Calculated properties

Mg₃Ag₂Al₇ [R3̄m, no. 166]; DFT-r2SCAN; occupation n_4d per Ag atom 9.7; band center ε_4d − EF of occupied Ag states -6.11 eV; occupation n_3p per Al atom 2.6; band center ε_3p − EF of occupied Al states -3.85 eV
SrYAgSe3 [C2/m]; r2SCAN+rVV10; Vzz at the Y nucleus 1.32 ×10²¹ V/m²; EFG asymmetry (Y) 0.20